First-principles data

crystal  symmetry  system  theory  result
Cu (copper)  Fm3̄m  He on an interstitial site at the 90° (edge) 1/2⟨110⟩ dislocation, b = 1/2⟨110⟩, ξ ∥ ⟨112⟩, (111) glide plane, defect repeated periodically every 8.7 Å along the line  PBEsol  shortest interatomic distance to He in the bulk crystal 1.82 Å; Löwdin charge of He in the bulk 0.08 e
Rh (elemental rhodium)  Fm3̄m  He interstitial at the 60° 1/2⟨110⟩ dislocation, b = 1/2⟨110⟩, ξ ∥ ⟨110⟩, (111) glide plane, defect repeated periodically every 8.0 Å along the line  PBEsol  nearest-neighbor distance of He at the dislocation core 1.78 Å; Löwdin Q(He), core site 0.15 e; distance from the dislocation core center to the most stable site 4.2 Å; excess Voronoi cell volume at its preferred segregation site in the solute-free core 3.5 %